* TiSiC₂ (space group P3m1, trigonal), ordered, space group P3m1, 25% unlike pairs: PBE unit cell dimension a 3.212 angstrom, length of lattice vector c 10.60 angstrom, volumetric mass density 3.507 g/cc, mean nearest-neighbour (NN) spacing 1.942 angstrom
* HfGe₂TiO₈ (space group Cmmm, orthorhombic): SevenNet-l3i5 (machine-learned potential) ΔEf -2.41 eV/atom
* Ga₂PSb (space group R3m, rhombohedral), +0.5% (0001) biaxial strain: PBE out-of-plane strain ε⊥ for the (0001) orientation -0.203 %
* InScMn2O6 (space group P-3m1): MACE-MPA-0 (machine-learned potential) lowest ω_opt(Γ) (< 0 if imaginary) 91.22 cm⁻¹
* orthorhombic PbF₂, -0.5% (010) biaxial strain: PBE calculated electronic band gap 4.21 eV; vs experiment: unstrained PbF2 (cubic, Fm-3m): band gap 5.0 eV
* TaSbO₅ (space group P2/m, monoclinic): PBEsol calculated electronic band gap 0.79 eV
* Li₆NBr₃ (space group I4/m, tetragonal): r2SCAN calculated Eg^dir 2.891 eV
* Fe2PtNi5 (space group Pmmm), -2.4% biaxial strain in the (100) plane: PET-OMat-S (machine-learned potential) atomic volume 11.4 Å^3/atom
* zinc-blende ZnSe (space group F-43m): GW (G₀W₀@PBE) calculated electronic band gap 2.11 eV; vs experiment: band gap 2.7 eV (p-type)
* YSc₂In₂N₅ (space group P1, triclinic): PBEsol bulk elastic modulus 186 GPa
* Sc₂InN₃ (space group P-3m1, trigonal): r2SCAN atomic volume 11.8 Å^3/atom
* LuAg (space group Pm-3m): PBE volumetric mass density 10.39 g/cc, mean nearest-neighbour (NN) spacing 3.085 angstrom, unit cell dimension a 3.562 angstrom, average nearest-neighbor distance at the 8-coordinate Ag site 3.085 angstrom; vs experiment: a = 3.54 Å (CsCl type, 298 K)
* Cd₈Se₃Te₅ (space group Pm, monoclinic), ordered, space group Pm, 33% unlike pairs: LAK (remark: doubtful: it includes the strain energy of another functional's geometry) E_rel (reference: Pm ordering, 46% unlike pairs) -0.769 meV atom⁻¹
* HfTi₄Se₁₀ (space group P-3m1, trigonal): PBE+D3(BJ) unit cell dimension a 3.534 angstrom, length of lattice vector c 29.41 angstrom, volumetric mass density 6.054 g/cc, mean nearest-neighbour (NN) spacing 2.568 angstrom, shortest Se–neighbor distance in the first coordination shell 2.551 angstrom, maximum first-shell bond length around selenium 2.633 angstrom
* As₂STe₂ (space group R3m, rhombohedral): GW (G₀W₀@PBE) calculated Eg^dir 0.370 eV
* CoAgCu (space group Imm2): PBEsol unit cell dimension a 2.635 angstrom, unit-cell edge length b 3.575 angstrom, length of lattice vector c 8.232 angstrom, volumetric mass density 9.866 g/cc, mean nearest-neighbour (NN) spacing 2.559 angstrom